Computed values

intermediate of the gas-phase ligand transfer NbBr$_5$ + Al(N(CH$_3$)$_2$)3 → Nb(N(CH$_3$)$_2$)Br$_4$ + Al(N(CH$_3$)$_2$)2Br, S = 0, new bonds formed and old bonds not yet broken; ωB97X-D3(BJ); r(Nb–Br) of the scissile bond 2.69 Å; Mayer bond index of the Nb-Br bond that the reaction cleaves 0.71; r(Al–N) of the scissile bond 1.98 Å; Mayer bond index of the Al-N bond that the reaction cleaves 0.55; Nb-N bond distance (bond that forms during the reaction) 2.22 Å; Nb-N MBO (bond formed on reaction) 0.59
monoclinic ZrO2 (space group P21/c), Mg on Zr's site next to Mg on Zr's site, in its lowest form at each charge; DFT-r2SCAN (remark: the pair may not be bound; not checked against measurements); minimum principal component of the elastic dipole tensor, charge state -4, Fermi level at the valence band maximum (positive for expansion) -3.5 eV; middle of the three eigenvalues of the elastic dipole P, charge state q = -4, Fermi level pinned at the VBM, P > 0 for expansion 0.3 eV; maximum principal elastic dipole, charge -4, E$_F$ − E$_{VBM}$ = 0 (positive for expansion) 16.0 eV
α-In$_2$Se$_3$-type monolayer of AlInSe$_2$Te with Se-Al-Te-In-Se stacking from the bottom, reaction coordinate s = path length over all atoms, coherent switching at fixed lattice starting with the fourfold metal below and sixfold above, polar form: fourfold metal below; r2SCAN+rVV10 (remark: not checked against measurements); ΔE at s = 2.68 Å 8.0 meV per 5-atom cell; ΔE at s = 3.1 Å 32.2 meV per 5-atom cell; ΔE at s = 3.51 Å 43.8 meV per 5-atom cell; ΔE at s = 3.89 Å 35.4 meV per 5-atom cell; ΔE at s = 4.28 Å 13.4 meV per 5-atom cell; ΔE at s = 4.66 Å -8.3 meV per 5-atom cell
rhodium silicide (space group Pnma, no. 62), Zn diffusing by the vacancy mechanism, Si-site species + V_Si pair, cell setting with b < a < c; DFT-r2SCAN (remark: not checked against measurements; activation energies built on it missed their lab check); migration energy along [010] 0.78 eV; upper bound on the migration barrier for three-dimensional diffusion 1.72 eV; highest saddle-point energy for solute jumps, relative to the most stable solute–vacancy pair 0.64 eV
tungsten disilicide (space group I4/mmm, no. 139), Ca-for-W substitution, rich limits from the elemental reference phases or the onset of spontaneous vacancy formation, neglecting secondary compound phases; RPBE on r2SCAN geometries (remark: not checked against measurements; may not be converged with the cell's size); Ca impurity formation energy in the W-rich limit, referenced to bulk Ca 3.72 eV; Ca impurity formation energy in the Si-rich limit, referenced to bulk Ca 2.81 eV
ruthenium aluminide (space group Pm-3m, no. 221), B on Al's site near Al on Ru's site; RPBE (remark: not checked against measurements); formation energy relative to that of off-center B on Ru's site -0.57 eV
freestanding (10-10)-oriented film of wurtzite AlN (P63mc, 6 cation layers thick), 3×2 cell, bare, 1 In_Al per 92 Å² cell, dopants in the second cation layer; one-shot HSE06 on r2SCAN+rVV10 orbitals and geometries (remark: not checked against measurements; the k-mesh can miss a band edge); E$_{vac}$ − E$_{VBM}$ at the surface closest to the dopants 6.37 eV; ionisation energy of the far face 6.45 eV; electron affinity of the surface near the dopants 2.53 eV; electron affinity χ on the far side of the film 2.61 eV; calculated band gap E$_g$ (counting any surface states) 3.84 eV
pristine Ir(111), band of the antisymmetric C-H stretch of CH3 bonded to N (the 2nd highest in wavenumber of 3 such; 8 modes per cell) at the reacting site after the step Hf(NMe2)4 → Hf(NMe2)3* + NMe2*, supercell cross-section 1.0 nm²; rev-vdW-DF2 (remark: the product may have lower forms); average length of the bonds undergoing the stretching vibration 1.106 Å
gaseous MeCp, name: methylcyclopentadienyl radical; G0W0@ωB97X-D3(BJ)//ωB97X-D3(BJ) (remark: not checked against measurements); IE of occupied level 13, numbered from the top with degenerate levels merged 17.5 eV; IE of occupied level 14, numbered from the top with degenerate levels merged 18.0 eV; IE of occupied level 15, numbered from the top with degenerate levels merged 20.9 eV; IE of occupied level 16, numbered from the top with degenerate levels merged 21.3 eV; IE of occupied level 17, numbered from the top with degenerate levels merged 22.5 eV; IE of occupied level 18, numbered from the top with degenerate levels merged 24.0 eV
zinc-blende indium antimonide (space group F-43m, no. 216), vanadium-for-In substitution, chemical potentials referenced to the elemental phases; r2SCAN+rVV10 with HSE06 band edges (remark: an unsure finite-size correction; not checked against measurements); defect formation energy E^f for a mid-gap Fermi level 1.12 eV; favoured charge state with the Fermi energy at the middle of the band gap 0.00 e
amorphous indium-gallium oxide (1:2 In:Ga), In atom (bonded to 6 O; 3.26 Å from the defect) at interstitial H (charge +1; as a hydroxyl; nearest metals Ga at 2.4 Å, Ga at 2.5 Å, In at 2.6 Å, Ga at 2.9 Å and In at 3.3 Å); LAK on r2SCAN geometries (remark: such values missed their lab check, which had only other elements; a learned potential made the glass; includes a lasting rearrangement of the glass); ¹¹⁵In C_Q 157 MHz
thermal ALD of Pt on Pt(111) from Pt(CH3)3Cp, then CH3CH2I, then H2, doses: 10 Pa for 2 s then 100 Pa for 10 s then 100 Pa for 10 s, with 5 s purges; a mean-field microkinetic model on rev-vdW-DF2 (worse than guessing on published processes) (remark: this model missed its lab check; the precursor already loosens a ligand as it lands; the model has no sink for the precursor's carbon, so any that stays limits growth; no sign that the precursor is stable; the precursor may go on decomposing, so the real window may end far lower; the film may be impure; by-products leave only because the model's crowding weakens their binding; the window has gaps); ALD process window, max. temperature (50–400 °C scanned) 400 °C
amorphous In-Zn oxide (In:Zn = 1:2), O atom (bonded to 2 In and 2 Zn; 3.13 Å from the defect) at an O vacancy with one H 2.4 Å away (charge -1; as H on metal; the missing O was bonded to 2 In and 2 Zn; the metals nearest to the vacant site are In at 1.8 Å, Zn at 2.2 Å, In at 2.4 Å, Zn at 2.4 Å and Zn at 3.5 Å); DFT-r2SCAN (remark: not checked against measurements; a learned potential made the glass; it may ionize in a larger cell; metals trap two of the electrons, and in HSE06 such forms are almost never as stable as charge +1; without the cell's charged background, about 0.2 eV higher per unit of positive charge; with the core hole its sign may differ); O 1s BE shift (initial state only) vs. mean O BE of the defect-free film 0.19 eV; O 1s binding energy shift in the initial-state approximation, relative to the same atom without the defect -0.14 eV
a 2-atom Pd cluster on Mo(110), with half a layer of O in threefold hollows (2×1), lowest form found, including any reaction with the surface; RPBE (remark: the same calculation in r2SCAN+rVV10 missed its lab check; may include a change of the surface itself; it reacts with the surface, and a lower structure may well be missing); per-atom dissociation energy of the supported cluster into isolated adatoms 0.22 eV; per-atom atomisation energy of the adsorbed cluster into gas-phase atoms, leaving the clean slab 3.02 eV
Si$_3$H$_8$ on Si-terminated C54 TiSi$_2$(111) with preadsorbed CH$_3$CH(CH$_3$)O (4.4 nm⁻²), cell cross-section 1.36 nm^2; RPBE//rev-vdW-DF2 (remark: the same calculation in rev-vdW-DF2 missed its lab check on clean surfaces; the surface itself rearranges; the layer rearranges into a lower form than its reference; an adsorbed state may be short-lived; it may split as it lands; the search may have missed a lower arrangement of the layer; it binds differently on the clean surface); ΔΔE_ads vs. clean surface (positive = weaker binding) -0.24 eV
zinc-blende SiGe (space group F-43m), Nb on Si's site, an ordered alloy, charge 0, spin 1/2, about D2d symmetry, nucleus: Si with 4 Ge at 2.40 Å, 3.95 Å from the atom with the most spin, mean of 4 alike; DD-PBE0 on HSE06 geometries (remark: the isotropic part lacks core polarization); isotropic hyperfine constant a(²⁹Si) -1.50 MHz; anisotropic HF interaction constant b for ²⁹Si (defined by A∥ = a + 2b) 0.38 MHz